According to HSE06 (partly with r2SCAN force constants) + T-matrix and Boltzmann transport, a Mo_Si center in 3C-CSi (neutral, 2 unpaired electrons, 1e20 defects/cm³) (remark: the same calculation in r2SCAN missed its lab check; leaves out scattering by the defect's spin or reorientation; may not be converged in the phonon mesh; from a small supercell, whose images affect the defect strongly) has a 200 K lattice thermal conductivity of 298 W/(m·K), a 400 K lattice thermal conductivity of 180 W/(m·K) and a 600 K lattice thermal conductivity of 130 W/(m·K).

At the PBEsol (partly with r2SCAN force constants) + T-matrix and Boltzmann transport level, the silicon monovacancy (V_Si) in diamond cubic Si (charge +2, no free-carrier scattering, 1e20 defects/cm³) (remark: the same calculation in r2SCAN missed its lab check on dopants that give free carriers; the change in the bonds probably reaches beyond the atoms calculated; from a small supercell, whose images affect the defect strongly; a lower structure may have been missed; this charge state may not be the stable one; rough, as an atom is too loosely held to be harmonic; sensitive to a small gap between the defect's levels) shows a 200 K lattice thermal conductivity of 49.1 W/(m·K), a 400 K lattice thermal conductivity of 31.4 W/(m·K) and a 600 K lattice thermal conductivity of 23.7 W/(m·K).

According to PBEsol (partly with r2SCAN force constants) + T-matrix and Boltzmann transport, a Mg_Si center in zinc-blende Ge0.5Si0.5 (ordered model, charge -2, no free-carrier scattering, 1e20 defects/cm³) (remark: the same calculation in r2SCAN missed its lab check on dopants that give free carriers; the change in the bonds probably reaches beyond the atoms calculated; the real, disordered material conducts heat much less well) has a 200 K lattice thermal conductivity of 59.0 W/(m·K), a 400 K lattice thermal conductivity of 33.7 W/(m·K) and a 600 K lattice thermal conductivity of 24.7 W/(m·K).

At the r2SCAN + T-matrix and Boltzmann transport level, a Mo_C center in cubic diamond (C) (neutral, 2 unpaired electrons, 1e20 defects/cm³) (remark: this method missed its lab check; leaves out scattering by the defect's spin or reorientation) shows a 200 K lattice thermal conductivity of 657 W/(m·K), a 400 K lattice thermal conductivity of 435 W/(m·K) and a 600 K lattice thermal conductivity of 392 W/(m·K).

According to HSE06 (partly with r2SCAN force constants) + T-matrix and Boltzmann transport, vanadium replacing Sn in cassiterite (O2Sn) (charge +1, no free-carrier scattering, 1e20 defects/cm³, averaged over directions) (remark: the same calculation in r2SCAN missed its lab check on dopants that give free carriers; the defect's scattering is probably a little low; the change in the bonds probably reaches beyond the atoms calculated; rough, as an atom is too loosely held to be harmonic) has a 200 K lattice thermal conductivity of 54.8 W/(m·K), a 400 K lattice thermal conductivity of 27.5 W/(m·K) and a 600 K lattice thermal conductivity of 18.4 W/(m·K).

At the PBEsol (partly with r2SCAN force constants) + T-matrix and Boltzmann transport level, a Mg_i center in GaInO4Zn (space group R3m) (ordered model, charge +2, no free-carrier scattering, 1e20 defects/cm³, averaged over directions) (remark: the same calculation in r2SCAN missed its lab check on dopants that give free carriers; the defect's scattering is probably a little low; the real, disordered material conducts heat much less well) shows a 200 K lattice thermal conductivity of 29.6 W/(m·K), a 400 K lattice thermal conductivity of 13.5 W/(m·K) and a 600 K lattice thermal conductivity of 8.81 W/(m·K).

According to PBEsol (partly with r2SCAN force constants) + T-matrix and Boltzmann transport, a vacancy on O's site in monoclinic HfO2 (space group P21/c) (threefold O site, neutral, 1e20 defects/cm³, averaged over directions) (remark: the same calculation in r2SCAN missed its lab check; the host's anharmonic force constants fit less well than usual; a lower structure may have been missed; this charge state may not be the stable one) has a 200 K lattice thermal conductivity of 17.7 W/(m·K), a 400 K lattice thermal conductivity of 8.67 W/(m·K) and a 600 K lattice thermal conductivity of 5.95 W/(m·K).

At the PBEsol (partly with r2SCAN force constants) + T-matrix and Boltzmann transport level, a H_i center in zinc-blende AlAs (charge +1, no free-carrier scattering, 1e20 defects/cm³) (remark: the same calculation in r2SCAN missed its lab check on dopants that give free carriers; the defect's scattering is probably a little low; rough, as an atom is too loosely held to be harmonic) shows a 200 K lattice thermal conductivity of 25.0 W/(m·K), a 400 K lattice thermal conductivity of 17.4 W/(m·K) and a 600 K lattice thermal conductivity of 12.9 W/(m·K).